First-principles data

formula & space group & system & method & remark & result \\
\hline
BiAu3Te4 & I4/mmm, tetragonal & in the unit cell of In3BiTe4 & TM & - & calculated E_gap 0.00 eV \\
TcCsF6 & R-3m, rhombohedral & ε_biax = -3% in the (0001) plane & DFT (PBEsol) & - & strain energy per atom 3.193 meV/atom; average of the two in-plane principal stresses (tension taken as positive) -0.812 GPa \\
ordered YSc0.5In0.5N2 & Cmmm, orthorhombic & - & PET-OMAD-S (machine-learned potential) & - & heat of formation -1.37 eV/atom \\
PbSbSe2I & C2/m, monoclinic & at 4.5 GPa & HSE06 hybrid DFT & - & calculated E_g^dir 1.492 eV \\
Cd2Os2LaC & P4/mmm, tetragonal & - & r2SCAN meta-GGA & - & electronic DOS in a window of about ±0.2 eV centered on the Fermi energy 0.627 states/eV per atom \\
Sc2TiO5 & Cmcm & +1.6% biaxial strain in the (001) plane & r2SCAN meta-GGA & - & longest Sc bond length in the first coordination shell 2.236 angstrom; out-of-plane strain ε_⊥ for the (001) orientation -1.012 % \\
Ge7S5Se2 & C2/m & - & DFT (PBEsol) & - & heat of formation -0.27 eV/atom \\
NbHf3C2Si2 & P3m1, trigonal & - & PET-MAD-S 1.6 (machine-learned potential) & - & mean atomic volume 15.0 A^3/atom \\
In3Rh2 & P-3m1, trigonal & - & MACE-MPA-0 (machine-learned potential) & - & bulk modulus 97 GPa \\
In2NiIrMg4 & P-6m2, hexagonal & - & DFT (PBEsol) & - & mean atomic volume 18.7 A^3/atom \\
Ca6Si2NF & Fm-3m, cubic & - & PBEsol+U & doubtful: the gap is so narrow that the bands may be crossed or inverted & calculated E_g^dir 0.071 eV \\
Ta2MoOs & Fm-3m & - & AM05 & - & calculated E_gap 0.00 eV \\
ordered Zr0.5Ti0.5PtSi & P-4m2, tetragonal & - & DFT (PBEsol) & doubtful & orientationally averaged electronic relative permittivity ε_r,∞ 17.30; isotropically averaged refractive index n(λ → ∞) 4.159 \\
calcium strontium orthosilicate & Cmcm, orthorhombic & - & HSE06 hybrid DFT & doubtful & directionally averaged hole effective mass (harmonic mean) 1.057 m₀ \\
HgMg2SSe2 & Cmc2_1, orthorhombic & - & r2SCAN50 & - & calculated E_g^dir 5.021 eV \\
LuCd2SbO6 & C2/m, monoclinic & in the unit cell of Ca2LuSbO6 & DFT (PBEsol) & - & onset of the high-absorption region (α ≥ 10/μm) 3.208 eV; optical reflectance for 589 nm light 17.12 %; index of refraction at 589 nm 2.398; imaginary part of the refractive index at 589 nm 0.163; index of refraction at 193 nm 2.516; imaginary part of the refractive index at 193 nm 0.807 \\
AlBiS & C2/m & on the lattice of InBiS & r2SCAN+D3(BJ) & - & avg. NN distance r_NN 2.446 angstrom; average Al-site bond length (4 nearest neighbors) 2.467 angstrom \\
ordered Tl2Cd0.5Hg0.5SiS4 & P-42m, tetragonal & - & SOGGA11-X & - & calculated E_g^dir 3.350 eV; median optical excitation energy 7.389 eV \\
Al2Li3La & P6/mmm, hexagonal & uniaxial strain ε = -0.5% along [11-20] & MACE-MPA-0 (machine-learned potential) & - & mean atomic volume 20.7 A^3/atom \\
Tl5Hf4Sc & P4/mmm, tetragonal & - & DFT (PBEsol) & - & mean atomic volume 21.5 A^3/atom \\
OsIn2 & Fddd & - & DFT (PBEsol) & - & Voigt–Reuss–Hill shear modulus 53.65 GPa; Young's modulus (Voigt–Reuss–Hill average) 143.9 GPa; Poisson's ratio from the Hill-averaged bulk and shear moduli 0.341; aggregate compressional wave velocity V_P 4.157 km/s; shear sound speed (polycrystalline) 2.042 km/s; Debye temperature Θ_D from the average sound velocity 260.2 K \\
CuMnBa4Si6 & Fmm2, orthorhombic & - & DFT-LDA & not the ground state & net magnetization 0.29 Bohr magnetons per atom \\
ordered Sc0.625Ga0.375N & Cmmm, orthorhombic & - & vdW-DF-cx & doubtful: it includes the strain energy of another functional's geometry & total energy with respect to the P2/m-ordered phase 10.33 meV/atom \\
Sb3As5O14 & P-1 & - & DFT (PBEsol) & - & heat of formation -1.27 eV/atom \\
Hg3Be2Se2Te3 & R3m, rhombohedral & - & DFT (PBEsol) & - & calculated E_gap 0.00 eV \\
Pt3Fe3Nb2 & Pmmm, orthorhombic & - & MACE-MPA-0 (machine-learned potential) & - & bulk modulus 218 GPa \\
Au5Cr & Cmmm, orthorhombic & -3.6% axial strain along [010] at fixed cross-section & TM & - & electronic DOS in a window of about ±0.2 eV centered on the Fermi energy 0.410 states/eV per atom; spin polarization near E_F 1.01 %; max. atomic spin moment m_s 3.650 Bohr magnetons \\
WMn3O6 & R-3, rhombohedral & -1.5% axial strain along [11-20] at fixed cross-section & r2SCAN meta-GGA & not the ground state; doubtful & CBM effective mass 1.81 m₀ \\
C10H24P2O4 & C2/m, monoclinic & uniaxial strain ε = +1% along [001] & rVV10 & - & calculated E_gap 3.22 eV \\
magnesium boron nitride & P4/mmm, tetragonal & ε_biax = +0.75% in the (100) plane & r2SCAN meta-GGA & - & lowest ω_opt(Γ) (< 0 if imaginary) 151.0 cm-1 \\
CrTi4N4 & I4/m, tetragonal & - & HSE06 hybrid DFT & doubtful & mean atomic volume 10.3 A^3/atom \\
ordered Sn0.2Si0.8 & Imm2, orthorhombic & - & r2SCAN meta-GGA & - & calculated density 3.390 g/cc; avg. NN distance r_NN 2.402 angstrom; lattice parameter along the a axis 3.995 angstrom; unit-cell parameter b 19.96 angstrom; unit-cell parameter c 5.675 angstrom; average Sn-site bond length (4 nearest neighbors) 2.570 angstrom \\